Computed values

Compound, System, Theory, Remark, Result
H-terminated Si(001)-(2×1) except at the reaction site, "reaction Si2H6(g) → SiH3* + SiH3* (dissociative adsorption; SiH3 goes to the As atom and SiH3 to the Si atom) at the two atoms of one dimer (bare Si and bare As), periodic surface cell, 2.36 nm²", transition-state theory on RPBE//r2SCAN+rVV10, r2SCAN+rVV10 missed its lab check on barriers, "log rate (base 10, s⁻¹ per free site) with the gas at 1 Torr as the initial state, at 400 °C -3.8; log rate (base 10, s⁻¹ per free site) with the gas at 1 Torr as the initial state, at 600 °C -2.3; log rate (base 10, s⁻¹ per free site) with the gas at 1 Torr as the initial state, at 800 °C -1.3; log rate (base 10, s⁻¹ per free site) with the gas at 1 Torr as the initial state, at 1000 °C -0.6"
GaN, "lead dopant on a gallium site, in the q = +1 charge state", r²SCAN, -, distance of the lead atom from its nominal lattice position 0.01 angstrom
amorphous InGaZnO4, "O atom (bonded to 1 In, 1 Ga and 2 Zn; 3.50 Å from the defect) at an O vacancy holding one H (charge -1; as H on metal; the missing O was bonded to 1 In, 1 Ga and 1 Zn; nearest metals Ga at 1.4 Å, In at 1.7 Å, Zn at 2.2 Å, Zn at 3.3 Å and In at 3.5 Å)", HSE06 on r2SCAN geometries, "such values missed their lab check; a learned potential made the glass; metals trap two of the electrons, and in HSE06 such forms are almost never as stable as charge +1", ¹⁷O NMR quadrupolar coupling parameter C_Q 2.40 MHz
bilayer of WSSe (S-W-Se from the bottom) on WSe2 in AbA AcA stacking, "bottom-up stacking notation, uppercase anions, strained into a commensurate 1×1 cell", HSE06-D3(BJ) on r2SCAN+rVV10 geometries, not checked against measurements, dipole potential step (upper vacuum relative to lower vacuum) 717.8 mV
gaseous AsClBr2, name: dibromochloroarsine, ωB97M-V without VV10//ωB97X-D3(BJ), not checked against measurements, mean static electronic polarizability volume α′ 13.5 Å3
wurtzite Al0.75Sc0.25N doped with 8.33% La on the cation sites, "(0001) layer biaxially strained by -1%, one Al32Sc12La4N48 quasirandom cell, no configurational averaging", r2SCAN+rVV10, -, "(Z*11 + Z*22)/2 of N, mean, with axis 3 along c -2.85 e; mean Z*33 of N (3 ∥ c) -2.97 e"
pristine Ru(0001), "reaction HfCpCl3 → C5H4Cl3Hf* + H* (by C-H scission; HfCpCl3 = trichloro(cyclopentadienyl)hafnium) at a full inhibitor layer of acetylacetone (enol) (bound by Hacac → C5H7O2* + ½ H2; 2.5 per nm²), simulation cell cross-section 1.57 nm²", rev-vdW-DF2//r2SCAN+rVV10, "not checked against measurements; the inhibitors move aside, over an unknown barrier", "transition-state energy relative to the separated reactants 0.13 eV; transition-state energy relative to the adsorbed state 0.77 eV; ETS(inhibited) − ETS(uninhibited), each at its best site 2.11 eV; ΔE_rxn (separated reactants → adsorbed products) -0.77 eV"
enol-Hacac(ads) on pristine GaAs(110), "molecular adsorption, coverage 0.74 nm⁻²", RPBE-D3//r2SCAN+rVV10, the same calculation in r2SCAN+rVV10 missed its lab check, "electronic adsorption energy ΔE_ads, exothermic negative -0.73 eV"
In-Zn-O in the amorphous phase (In:Zn at. ratio 1:1), "O atom (bonded to 1 In and 3 Zn; 2.68 Å from the defect) at an O vacancy holding two H (charge 0; as two H on metals; the missing O was bonded to 3 In and 1 Zn; nearest metals Zn at 1.9 Å, In at 2.1 Å, In at 2.2 Å, In at 2.7 Å and Zn at 3.2 Å)", r²SCAN, such values missed their lab check; a learned potential made the glass, ¹⁷O NMR quadrupolar coupling parameter C_Q -1.52 MHz; η (EFG) 0.71
"loss of one H atom from adsorbed MoHO2Cl to the Mo(110) surface, leaving MoO2Cl* and H*", -, harmonic transition-state theory on rev-vdW-DF2, "this method missed its lab check on barriers; the barrier may be too low, as DFT didn't follow the whole path", "200 °C forward rate constant, log10(k/s⁻¹) 8.4; 300 °C forward rate constant, log10(k/s⁻¹) 9.1; 400 °C forward rate constant, log10(k/s⁻¹) 9.7; 300 °C reverse rate constant per site at unit coverages, log10(k/s⁻¹) 7.5"
ZrO2:Ce (12.5 cat%) in the monoclinic P21/c phase, "on a (111) polar-phase template at +2% epitaxial strain, in its own energetically favored orientation, one Zr28Ce4O64 quasirandom configuration", HSE06 on r2SCAN+rVV10 geometries, not checked against measurements, theoretical electronic band gap (counting any defect levels) 4.10 eV
TiCl* dissociation to Ti* + Cl* at the N/Ti-terminated TiN(100) surface, -, optB88-vdW//rev-vdW-DF2, the same calculation in rev-vdW-DF2 missed its lab check, barrier height from the adsorbed reactant to the transition state 1.12 eV
HfCl4 on the bare (001) surface of TiSi2 in the C54 structure, "molecular adsorption, coverage 0.64 nm⁻²", r2SCAN+rVV10, "not checked against measurements; partly dissociated, with a bond stretched by over 18%; the thin slab distorts; the surface is metastable, as it has a lower form", "electronic adsorption energy ΔE_ads, exothermic negative -3.50 eV"
"dissociative electron ionisation of an isolated OsO2F molecule giving neutral OsO2, F⁺ and 2 outgoing electrons", -, r2SCAN-D4//ωB97X-D3(BJ), not checked against measurements, "Eth (thermochemical, 0 K) 22.69 eV"
the reaction CH3NCH2* → CH3NCH* + H* on Al/Sc-terminated Al3Sc(111), -, RPBE//rev-vdW-DF2, not checked against measurements, ΔE of reaction with adsorbates at infinite separation 0.13 eV
"Rh_Si in CoSi2(111) (Si termination, depth 1.5 Å)", -, rev-vdW-DF2, -, height of Rh relative to the top atomic plane of the clean surface -1.39 angstrom; off-centre displacement of the rhodium atom 0.07 angstrom; d_min(Rh–Co) 2.35 angstrom; d_min(Rh–Si) 2.59 angstrom; q_Bader(Rh) -0.38 e; maximum host-atom displacement Δr_max 0.06 angstrom